Computed values

compound, symmetry, system, theory, maximum PF/τ at 300 K [×10¹⁰ W/(m K² s)], maximum PF/τ at 600 K [×10¹⁰ W/(m K² s)], maximum PF/τ at 900 K [×10¹⁰ W/(m K² s)]
Mg2HgCdS4, "I-42m, tetragonal", free carriers (electrons), HSE06 with spin–orbit coupling, 1.9, 5.2, 9.3